{"compound": "Si-rich hydrogenated amorphous silicon nitride (a-SiN:H, 13 at.% H, Si₅₂N₅₆H₁₆ supercell)", "system": "one Ar atom, static, min.-energy site, 1 cell, d(center–nearest atom) = 2.11 Å in pristine glass, min. contact d(Ar···H) = 2.38 Å", "method": "r2SCAN+rVV10", "remark": "the glass is a bond-switching model", "ω_harm of the guest (highest mode, fixed host) [cm⁻¹]": 160, "ω_harm of the guest (2nd highest mode, fixed host) [cm⁻¹]": 110, "3rd highest harmonic frequency of the guest (host atoms fixed) [cm⁻¹]": 80}
{"compound": "orthorhombic MgZnO₂", "space_group": "Pmc2₁, no. 26", "system": "Mg-site Cr (Cr(Mg)), alloy with an ordered atomic arrangement", "method": "DFT-HSE06", "remark": "less sure for a partly filled d or f shell; the host's gap may be too narrow; this method missed its lab check", "(2+/+) charge transition level above the VBM [eV]": 1.85, "(2+/+) charge transition level below the CBM [eV]": 2.01, "(+/0) charge transition level above the VBM [eV]": 3.26, "(+/0) charge transition level below the CBM [eV]": 0.61}
{"compound": "amorphous Ga2O3", "system": "Ga atom (neighbours O at 1.82, 1.85 and 1.87 Å; H at 1.54 Å; nearest metal Ga at 3.08 Å; 1.54 Å from the defect) at an O vacancy holding one H (charge +1; as H on metal; the missing O was bonded to 3 Ga; nearest metals Ga at 1.8 Å, Ga at 2.1 Å, Ga at 2.4 Å, Ga at 3.2 Å and Ga at 3.5 Å)", "method": "HSE06 on r2SCAN geometries", "remark": "such values missed their lab check; a learned potential made the glass", "NQCC C_Q for Ga-71 [MHz]": -23.4, "asymmetry parameter of the nuclear quadrupole interaction": 0.26}
{"compound": "pristine Mo(110)", "system": "band of the bend of CH bonded to two C and two Mo (mixed with the C-C stretch of CH bonded to two C and Mo; the highest in wavenumber of 7 such; one mode per cell) at the reacting site after the step RuCp2 → Ru(C5H5)* + C5H5*, 1.1 nm² per periodic cell", "method": "DFT-PBEsol", "remark": "not checked against measurements; the product may have lower forms", "IR intensity per cell with the field normal to the surface [km/mol]": 0.0}
{"compound": "cubic BAs", "system": "H–Si defect pair (Hᵢ–Si(As)), charge 0, Cs symmetry, local vibrational mode: the 7th highest of 9, in a phonon gap", "method": "DFT-r2SCAN", "kinetic energy distribution (KED) fraction for one boron atom 1.22 Å from the defect's hydrogen": 0.57, "fraction of the mode's kinetic energy localized on the defect's H atom": 0.15, "modal KE fraction (nearby As, higher value of 2)": 0.09, "fraction of the mode's kinetic energy localized on the defect's Si atom": 0.06, "modal KE fraction (nearby As, lower value of 2)": 0.02}
{"compound": "amorphous In-Zn mixed oxide with a molar In-to-Zn ratio of 5:1", "system": "O atom (neighbours In at 2.07 Å (which has 5 O), In at 2.08 Å (5 O), In at 2.08 Å (6 O)), sample 6, generated by quenching, no defect introduced, smeared by 1 eV, energy axis anchored to the peak position measured for ZnO", "method": "r2SCAN with a full core hole", "remark": "not checked against measurements; a learned potential made the glass", "oxygen K-edge photoabsorption cross section at peak 1 of 3 [Mb]": 1.09, "O K-edge absorption cross section at the 2nd of 3 peaks [Mb]": 0.71, "absolute height of the 3rd of 3 oxygen K-edge absorption peaks [Mb]": 0.47}
{"compound": "clean cobalt (0001) surface", "system": "ordered monolayer of the carboxylic acid C7HF5O2 (R-COOH → RCOO* + ½ H2, R = pentafluorophenyl)", "method": "BEEF-vdW on rev-vdW-DF2 geometries", "remark": "not checked against measurements; a small difference, which magnifies errors", "incremental reaction energy per added molecule (2.72 → 3.17 nm⁻², negative if exothermic) [eV]": -1.9, "incremental reaction energy per added molecule (3.17 → 3.81 nm⁻², negative if exothermic) [eV]": -1.5}
{"compound": "O vacancy near the interface of nitrided SiO2 on Si0.75Ge0.25(110) strained to Si", "system": "a-SiO₂ side, 3.4 Å from interface 1, site with 2 Si nearest neighbors", "method": "DFT-HSE06", "remark": "one site in one model; shallow levels aren't counted", "charge state stable throughout the band gap of Si₀.₇₅Ge₀.₂₅ [e]": 0.00}
{"compound": "rutile SnO₂", "space_group": "P4₂/mnm, no. 136", "system": "N–In defect pair (N(O)–In(Sn)), charge +4, C1 symmetry, local vibrational mode: the 4th highest of 4, in a phonon gap", "method": "DFT-r2SCAN", "remark": "may lie within the host's longitudinal optical band", "fraction of the mode's kinetic energy on one O atom 1.28 Å from the defect N atom": 0.28, "fraction of the mode's kinetic energy localized on the defect's N atom": 0.20, "squared amplitude of the normalized mass-weighted eigenvector on an O atom close to the defect": 0.18, "fraction of the mode's kinetic energy on one O atom 1.26 Å from the defect N atom": 0.10}
{"compound": "AlN(0001) with 0.75 ML NH₂ and 0.25 ML NH₃ on top Al sites", "system": "recoil ejection of Al(NH2) from the surface, centre-of-mass kick of 13.92 eV on Al(NH₂) along the outward normal, anchored by 3 Al-N bonds, Al 2.42 Å under the highest atom, 1.00 nm² cell, 0 K, one trajectory, fragment defined as the kicked atoms plus attached ligands, excluding any that came off", "method": "r2SCAN molecular dynamics", "remark": "may be off, as the trajectory didn't conserve energy well", "rise of the leaving fragment at t = 372.81 fs [Å]": 6.52, "rise of the leaving fragment at t = 416.59 fs [Å]": 7.00}
{"compound": "tetragonal Ru₂Al₃", "space_group": "I4/mmm, no. 139", "system": "S at a vacancy trap on the Al sublattice, most favorable of the nonequivalent Al sites, S surrounded by 4 Ru and 5 Al, counting the cost of creating the vacancy, chemical potentials of S from gaseous S₂ and of Al from its elemental phase", "method": "r2SCAN+rVV10 on rescaled r2SCAN geometries", "remark": "not checked against measurements", "heat of solution without zero-point correction [eV]": 0.03, "dissolution energy with r2SCAN zero-point correction [eV]": 0.07}
{"compound": "centrosymmetric orthorhombic (Pbcn) HfO₂ with Si dopants on 3.12% and Ti dopants on 3.12% of the metal sites", "system": "zero external stress, random alloy modelled by one Hf₃₀SiTiO₆₄ SQS", "method": "DFT-PBEsol", "remark": "not checked against measurements", "E − E_Pca2_1 [meV per formula unit]": 32.3}
{"compound": "hexagonal GaN", "system": "Zn–As defect pair (Zn(Ga)–As(N)), charge 0, spin 1/2, about Cs symmetry, nucleus: Ga with 4 N at 1.93 to 1.97 Å, 3.24 Å from the atom with the most spin", "method": "DD-PBE0 on HSE06 geometries", "remark": "the isotropic part lacks core polarization", "⁶⁹Ga isotropic hyperfine coupling [MHz]": -11.7, "Ga-69 dipolar hyperfine constant A_dip (A∥ = A_iso + 2A_dip) [MHz]": 0.58}
{"compound": "an extra Rh atom in amorphous GeS2", "system": "charge +2, Fermi level at mid-gap, mean over cells' lowest sites", "method": "DD-PBE0 on r2SCAN geometries", "remark": "not checked against measurements; a learned potential made the glass; the guest binds to a flaw of the glass in some cells; an electronic state is unsure; charge or spin leaves the guest in some cells; the glass settled further in some cells", "insertion energy relative to an isolated Rh atom [eV]": -2.99}
{"compound": "amorphous In-Ga mixed oxide with a molar In-to-Ga ratio of 2:1", "system": "O atom (bonded to 2 In and 1 Ga; 3.12 Å from the defect) at interstitial H (charge -1; as H on metal; nearest metals In at 1.9 Å, In at 2.3 Å, Ga at 3.0 Å, Ga at 3.1 Å and In at 3.2 Å)", "method": "HSE06 on r2SCAN geometries", "remark": "such values missed their lab check; a learned potential made the glass; usually not the lowest form at this charge", "¹⁷O quadrupole coupling C_Q (eQV_zz/h) [MHz]": 5.17}
{"compound": "gaseous MoO2(NH2)(iPr-amd)", "system": "name: amido(N,N'-diisopropylacetamidinato)dioxomolybdenum", "method": "G0W0@ωB97X-D3(BJ)//ωB97X-D3(BJ)", "remark": "not checked against measurements", "binding energy of occupied level 19 counted down from the HOMO, degenerate levels counted once [eV]": 14.4, "binding energy of occupied level 20 counted down from the HOMO, degenerate levels counted once [eV]": 15.1, "binding energy of occupied level 21 counted down from the HOMO, degenerate levels counted once [eV]": 15.6, "binding energy of occupied level 22 counted down from the HOMO, degenerate levels counted once [eV]": 16.5, "binding energy of occupied level 23 counted down from the HOMO, degenerate levels counted once [eV]": 16.6, "binding energy of occupied level 24 counted down from the HOMO, degenerate levels counted once [eV]": 17.1}